Computed values

PBE run on ZrNBr [Pmmn] finished: formation energy = -1.64 eV/atom
PBE run on Na2H(OH) [P2/m, no. 10] finished: computed band gap = 3.92 eV
r²SCAN+U run on Mn2GeRuO6 [R3] finished: formation energy = -1.70 eV/atom
r²SCAN+rVV10 run on CsSmS2 [R-3m, no. 166] finished: density = 4.82 g/cm³
r²SCAN+U+rVV10 run on V(OH)3 [Cc, no. 9] finished: volume = 7.4 Å³/atom
r²SCAN+rVV10 run on NaCl-type AgI finished: formation energy = -0.26 eV/atom [measured: AgI (phase not stated): formation enthalpy -0.3233 eV/atom (298 K)]
PBE run on TaGeB [Cmcm, no. 63] finished: magnetic moment = 0.00 μB/atom
r2SCAN run on Eu2Ga3Si [P6/mmm, no. 191] finished: magnetic moment = 2.36 μB/atom